{"compound": "Y4Ru2Ag", "space_group": "R-3m", "system": "(0001) surface, 7.7 Å film", "method": "r2SCAN+SOC", "DOS within ~0.2 eV of EF [states/eV per atom]": 0.552}
{"compound": "Mg3HfPd4", "space_group": "No. 123", "method": "PBEsol", "remark": "without LO-TO splitting", "top zone-centre optical mode [cm-1]": 321}
{"compound": "NaO", "space_group": "No. 64", "system": "neutral interstitial fluorine (F_i), 32-atom cell", "method": "DD-PBE0", "calculated widest gap in the density of states around EF [eV]": 4.821, "calculated highest occupied to lowest unoccupied eigenvalue gap [eV]": 1.182, "net magnetic moment of the simulation cell (spin only) [Bohr magnetons]": 1, "highest spin magnetic moment among all atomic sites [Bohr magnetons]": 0.167}
{"compound": "NaRhS2", "space_group": "P-3m1", "system": "(11-20) surface, 10.8 Å film", "method": "rev-vdW-DF2", "remark": "doubtful: it includes the strain energy of another functional's geometry", "surface energy [J/m^2]": 1.18}